{"compound": "HfPtS₄", "space_group": "P2/m", "system": "-2% axial strain in the [100] direction", "method": "PBE+D3(BJ)", "maximum distance from Pt to its first-shell neighbors [angstrom]": 2.439, "average lateral strain [%]": 0.263}
{"compound": "HfPtTe₆V", "space_group": "P3m1", "system": "+0.75% (0001) biaxial strain", "method": "PBE+D3(BJ)", "net magnetization [μB/atom]": 0.17}
{"compound": "Ga2AlAs3", "space_group": "I-4m2", "system": "+3% uniaxial strain along [110]", "method": "PBE", "mean atomic volume [Å^3/atom]": 24.0}
{"compound": "GeO₄Si", "space_group": "P6₃", "method": "GW (G0W0 from PBE)", "theoretical min. direct gap [eV]": 7.497}
{"compound": "B6N5P", "space_group": "Cm", "system": "+2.4% biaxial strain in the (001) plane", "method": "HSE06@PBE", "theoretical VBM–CBM gap [eV]": 2.91}
{"compound": "Ba₂O₉SrTi₃", "space_group": "Pmm2", "system": "+2% axial strain in the [010] direction", "method": "MACE-MPA-0 (machine-learned potential)", "remark": "without LO-TO splitting", "highest phonon wavenumber at q = 0 (without LO–TO splitting) [cm-1]": 703}
{"compound": "filled skutterudite Co₄KSb₁₂", "method": "PBE", "E_form [eV per atom]": -0.21}
{"compound": "Hf₂LaO₆Rb", "space_group": "P4/mmm", "method": "PBE", "mean atomic volume [Å^3/atom]": 14.2}
{"compound": "Ba₃C", "space_group": "P6₃/mcm", "system": "-1% (0001) biaxial strain", "method": "PBE", "unit-cell parameter a [angstrom]": 7.701, "c-axis length [angstrom]": 7.374, "calculated density [g cm⁻³]": 3.718, "avg. NN distance rNN [angstrom]": 2.814, "distance from barium to the closest atom in its first coordination shell [angstrom]": 2.814, "maximum distance from Ba to its first-shell neighbors [angstrom]": 2.814}
{"compound": "MgSeTeZn", "space_group": "Pmm2", "system": "ε_biax = +1.5% in the (001) plane, all other strains zero", "method": "WC", "mh* (harmonic average over directions) [m_e]": 0.311, "strain energy [meV per atom]": 3.753, "direction-averaged in-plane stress σip (positive for tension) [GPa]": 1.369}
{"compound": "Fe₃InNa₄O₈", "space_group": "C2/m", "method": "PBE+U", "mean atomic volume [Å^3/atom]": 11.5}
{"compound": "Nb₂P₃Ta", "space_group": "Cm", "method": "PBE", "remark": "without LO-TO splitting", "highest phonon wavenumber at q = 0 (without LO–TO splitting) [cm-1]": 406}